DFT results

We ran r²SCAN on Cs3Sc8Th3Se16 in R-3m and found that its magnetic moment is 0.0 μ_B/atom. When cobalt boride (CoB2) in Pnma, No. 62 is calculated with r²SCAN, the formation energy is 0.1 eV per atom. When O vacancy in rhombohedral LaAlO3 in R-3c is calculated with the study of a defect (r2SCAN, against HSE06's band edges), the O vacancy formation energy under O-poor conditions with the Fermi level at mid-gap is -1.05 eV. We ran r2SCAN+D4 on bismuth telluride (BiTe3) in Cmcm, No. 63 and found that its atomic volume is 31 Å3/atom. We ran r²SCAN on the (0001) surface of LiYTe2 in P-3m1 and found that its E_vac − E_VBM is 3.8 eV. We ran r²SCAN on sodium cobalt thorium nitride (NaCo2ThN2) in P-4m2, No. 115 and found that its atomic volume is 15 Å3/atom. We ran GGA-PBEsol on the V-W compound VW in Fd-3m, No. 227 and found that its bulk modulus B_0 is 259 GPa. When mercury zirconium nitride (Hg4Zr11N10) in R-3m, No. 166 is calculated with r²SCAN, the atomic volume is 14 Å3/atom. We ran r²SCAN on rubidium hafnium tantalum nitride (RbHf2TaN4) in P63mc, No. 186 and found that its bulk modulus B_0 is 170 GPa. We ran r²SCAN on LiMg2Al2PTe4 in P21, No. 4 and found that its formation energy is -0.9 eV per atom. When Li2CdSe2 in Pmn21 is calculated with r2SCAN+rVV10, the density is 4.23 g cm⁻³ and the crystal binding energy relative to isolated atoms is 3.11 eV per atom. We ran r²SCAN on MnGe in P63/mmc and found that its density is 6.50 g cm⁻³, its energy above the convex hull of competing phases is 27 meV per atom, its crystal binding energy relative to isolated atoms is 3.68 eV per atom and its density of states at the Fermi energy is 0.27 per eV per atom.